First-principles data

| compound | symmetry | system | method | remark | E(+/0) - E_VBM [eV] | E_CBM - E(+/0) [eV] |
|---|---|---|---|---|---|---|
| triclinic PtSi3As2 | P1, No. 1 | Se-on-As substitution, position 1a, x/a = 0.44, y/b = 0.69, z/c = 0.31 | hybrid DFT (HSE06) | further charges may be stable | 0.76 | 0.00 |